Computed values

Calculations on the step in which adsorbed CH3N(CH2)CH2O and adsorbed O react to give adsorbed CH3N(CH2)CHO and adsorbed OH on Cu(111) with harmonic transition-state theory on rev-vdW-DF2 (remark: this method missed its lab check on barriers) yield a log10 of the forward rate constant in site⁻¹ s⁻¹ at 200 °C and unit coverages of 9.3, a log10 of the forward rate constant in site⁻¹ s⁻¹ at 300 °C and unit coverages of 10.0, a log10 of the forward rate constant in site⁻¹ s⁻¹ at 400 °C and unit coverages of 10.5 and a common logarithm of the rate constant of the back reaction in s⁻¹ per site, at 300 °C and unit coverages of 2.2.
With harmonic transition-state theory on rev-vdW-DF2, we obtain for cleavage of fluorine from surface-bound SiF4, with SiF3 and F both staying adsorbed, on TaSi2(10-12) terminated by silicon (remark: this method missed its lab check on barriers) a log10 k_fwd (s⁻¹) at 200 °C of 4.9, a log10 k_fwd (s⁻¹) at 300 °C of 6.1, a log10 k_fwd (s⁻¹) at 400 °C of 6.9, a common logarithm of the rate constant of the back reaction in s⁻¹ per site, at 300 °C and unit coverages of 3.9 and a reactive sticking coefficient at 300 °C (log10) of -7.1.
With harmonic transition-state theory on r²SCAN+rVV10//rev-vdW-DF2, we obtain for Rh(CH2CHCH2)3* → Rh(CH2CHCH2)2* + CH2CHCH2* on Al/Rh-terminated RhAl(110) (remark: the same calculation in rev-vdW-DF2 missed its lab check on barriers; only an estimate, as no saddle converged) a log10 k_fwd (s⁻¹) at 200 °C of 4.7, a log10 k_fwd (s⁻¹) at 300 °C of 6.2, a log10 k_fwd (s⁻¹) at 400 °C of 7.2, a common logarithm of the rate constant of the back reaction in s⁻¹ per site, at 300 °C and unit coverages of -16.7 and a reactive sticking coefficient at 300 °C (log10) of -2.4.
Calculations on SiH3CH3* → CH3* + SiH3* on Si-terminated CoSi2(111) with harmonic transition-state theory on RPBE//rev-vdW-DF2 (remark: the reactant is unbound in this method, so this means little) yield a log10 k_fwd (s⁻¹) at 200 °C of -8.9, a log10 k_fwd (s⁻¹) at 300 °C of -5.4 and a log10 k_fwd (s⁻¹) at 400 °C of -2.8.